Simulation summary

crystal & system & theory & electron effective mass [mₑ] \\
\hline
2H-CuO2Y & P = 9 GPa & DFT-PBEsol & 0.76 \\